r²SCAN+rVV10 gives zinc-blende Al0.67Sc0.33N co-doped with 4.17% Be on the cation sublattice and 4.17% O on the anion sublattice (stress-free, one quasi-random Al30Sc16Be2N46O2 cell) a mean Bader charge of Al of 2.48 e, a mean Bader charge of Sc of 1.87 e, a mean Bader charge of Be of 1.73 e, a mean Bader charge of N of -2.28 e and a mean Bader charge of O of -1.60 e.
r²SCAN+rVV10 gives wurtzite AlN with Be on 4.17% of the cation sites and Zr on 4.17% of the cation sites (stress-free, one quasi-random Al44Be2Zr2N48 cell) a mean Bader charge of Al of 2.50 e, a mean Bader charge of Be of 1.73 e, a mean Bader charge of Zr of 2.30 e and a mean Bader charge of N of -2.46 e.
r²SCAN+rVV10 gives rock salt AlN with Zn on 16.7% of the cation sites and Ta on 8.33% of the cation sites (stress-free, one quasi-random Al36Zn8Ta4N48 cell) a mean Bader charge of Al of 2.54 e, a mean Bader charge of Ta of 2.65 e, a mean Bader charge of Zn of 1.20 e and a mean Bader charge of N of -2.32 e.
r²SCAN+rVV10 predicts that 6.25 cat.% Al + 6.25 cat.% Gd co-doped tetragonal ZrO2 (P42/nmc) with compensating O vacancies on 3.12% of O sites (stress-free, one quasi-random Zr28Al2Gd2O62 cell) has a mean Bader charge of Al of 2.58 e, a mean Bader charge of Zr of 2.69 e, a mean Bader charge of Gd of 2.23 e and a mean Bader charge of O of -1.37 e.
r²SCAN+rVV10 predicts that Al-doped monoclinic ZrO2 (P21/c) with Al on 6.25% of cation sites and charge-compensating vacancies on 1.56% of O sites (clamped to the polar phase's (111) plane at +2% biaxial strain, in its own lowest orientation, one quasi-random Zr30Al2O63 cell) has a mean Bader charge of Al of 2.59 e, a mean Bader charge of Zr of 2.68 e and a mean Bader charge of O of -1.36 e.
r²SCAN+rVV10 gives the rock-salt phase of Al0.75Sc0.25N containing 12.5 at.% Ca (cation basis) with a compensating N-site vacancy fraction of 4.17% (stress-free, one quasi-random Al30Sc12Ca6N46 cell) a mean Bader charge of Al of 2.51 e, a mean Bader charge of Sc of 1.88 e, a mean Bader charge of Ca of 1.37 e and a mean Bader charge of N of -2.30 e.
r²SCAN+rVV10 predicts that dual cation-doped m-Hf0.5Zr0.5O2 (P21/c) with Al on 12.5% and Ce on 6.25% of cation sites and charge-compensating vacancies on 3.12% of O sites (stress-free, one quasi-random Hf13Zr13Al4Ce2O62 cell) has a mean Bader charge of Al of 2.59 e, a mean Bader charge of Hf of 2.71 e, a mean Bader charge of Zr of 2.68 e, a mean Bader charge of Ce of 2.39 e and a mean Bader charge of O of -1.37 e.
r²SCAN+rVV10 predicts that AlN (wurtzite), Ga content 8.33% and La content 8.33% of cation sites (stress-free, one quasi-random Al40Ga4La4N48 cell) has a mean Bader charge of Al of 2.49 e, a mean Bader charge of Ga of 1.63 e, a mean Bader charge of La of 1.78 e and a mean Bader charge of N of -2.36 e.
r²SCAN+rVV10 gives Al/P co-substituted Hf0.5Zr0.5O2 (monoclinic, P21/c) with cation fractions of 9.38% and 9.38%, respectively (stress-free, one quasi-random Hf13Zr13Al3P3O64 cell) a mean Bader charge of Al of 2.60 e, a mean Bader charge of Hf of 2.72 e, a mean Bader charge of Zr of 2.68 e, a mean Bader charge of P of 3.87 e and a mean Bader charge of O of -1.40 e.
r²SCAN+rVV10 gives AlN (wurtzite), Zn content 8.33% and Ta content 4.17% of cation sites (stress-free, one quasi-random Al42Zn4Ta2N48 cell) a mean Bader charge of Al of 2.50 e, a mean Bader charge of Zn of 1.10 e, a mean Bader charge of Ta of 2.51 e and a mean Bader charge of N of -2.38 e.
r²SCAN+rVV10 predicts that rock salt AlN with B on 20.8% of the cation sites (stress-free, one quasi-random Al38B10N48 cell) has a mean Bader charge of Al of 2.54 e, a mean Bader charge of B of 2.26 e and a mean Bader charge of N of -2.48 e.
r²SCAN+rVV10 gives wurtzite AlN with Ti on 4.17% of the cation sites and C on 4.17% of the anion sites (stress-free, one quasi-random Al46Ti2C2N46 cell) a mean Bader charge of Al of 2.50 e, a mean Bader charge of Ti of 1.95 e, a mean Bader charge of N of -2.47 e and a mean Bader charge of C of -2.59 e.